HSE06 hybrid DFT gives a neutral Cu-on-Ni antisite (CuNi) in Cu<sub>3</sub>Ni<sub>2</sub>Y<sub>2</sub> (space group No. 12) (28-atom supercell, referenced to the pure elements) (remark: doubtful: it includes the strain energy of another functional's geometry) a formation energy E<sub>f</sub> of 0.18 eV.
DFT-LDA gives the (110) surface of Cs3BP2 (space group C2/c) (19.8 Å film) an EA of 0.84 eV.
r2SCAN meta-GGA predicts that the (100) surface of KNaGdTaO5 (space group P4/nmm) (11.3 Å film) has a surface energy γ of 0.83 J/m².
optPBE-vdW predicts that Nb substituting for Mo (site 1 of 3) in TaW3Mo3N7 (space group Cm) (1 in 9) (remark: doubtful: it includes the strain energy of another functional's geometry) has a substitutional energy of -1.84 eV.
PET-MAD-S 1.6 (machine-learned potential) predicts that the (100) surface of LaAuAgGe2 (space group I-4m2) (8.7 Å film) has a surface energy γ of 1.08 J/m².
HSE06 hybrid DFT predicts that a neutral P self-interstitial (P<sub>i</sub>) in P<sub>2</sub>Rh<sub>2</sub>Sr (space group No. 139) (supercell of 25 atoms) has a density of electronic states g(E) within roughly 0.4 eV on either side of the Fermi level of 0.485 states/eV per atom.
mTASK predicts that ordered NaSe<sub>0.25</sub>S<sub>0.75</sub> (space group No. 156) has a hole eff. mass (directional harmonic avg.) of 1.222 m0.
r2SCAN+D3(BJ) gives ordered ZrS<sub>0.5</sub>Se<sub>1.5</sub> (space group No. 31) an E<sub>form</sub> of -1.65 eV atom⁻¹.
DFT (PBEsol) predicts that a (10-10)-oriented Cu<sub>2</sub>In<sub>3</sub>Mg<sub>3</sub>Rh surface (space group No. 189) (13.1 Å thick layer) has a surface energy γ of 0.93 J/m².
SCAN+rVV10 gives a (110)-oriented PdSrTe surface (space group No. 109) (14.1 Å thick layer) (remark: doubtful: it includes the strain energy of another functional's geometry) a surface energy γ of 0.69 J/m².
SevenNet-0 (machine-learned potential) predicts that Au<sub>3</sub>Ca<sub>6</sub>Cu<sub>5</sub>Sc<sub>2</sub> (space group No. 107) has an E<sub>form</sub> of -0.39 eV atom⁻¹.
rVV10 predicts that Ag replacing Pd (AgPd) (12-fold site) in La<sub>3</sub>Pd<sub>5</sub>Si (space group No. 12) (substitution level 1/20) (remark: doubtful: it includes the strain energy of another functional's geometry) has a substitutional energy of 0.97 eV.
HSE12 predicts that a (0001)-oriented Au<sub>2</sub>Cu<sub>3</sub> surface (space group No. 166) (10.7 Å thick layer) (remark: doubtful) has a WF of 4.47 eV.
optB86b-vdW gives a thin (10-10)-oriented layer of AuPdSb<sub>2</sub> (approx. thickness 15 Å, As instead of the outermost Sb) a density of electronic states g(E) within roughly 0.2 eV on either side of the Fermi level of 0.466 states/eV per atom.
BLYP gives the (10-10) surface of SnGe3 (space group R-3) (9.0 Å film) (remark: doubtful) a density of electronic states g(E) within roughly 0.2 eV on either side of the Fermi level of 0.317 states/eV per atom.
PBEsol+DMFT gives a (110)-oriented AsFeMn<sub>2</sub> surface (space group No. 216) (10.0 Å thick layer) a calculated band-gap energy of 0.00 eV.